Simulation summary

Ge1 Pt3 Se4 Te4 (Cm, no. 8) by r2SCAN+rVV10 -> isotropic aggregate V_S 1.728 km s⁻¹, θ_D from elastic constants 198.4 K